DFT results

Pb$_{3}$Sn, (0001) film, about 11 Å thick, with Cu for the outermost Pb by r2SCAN → near-Fermi-level density of states (DOS, window half-width ≈ 0.2 eV) 0.473 states/eV per atom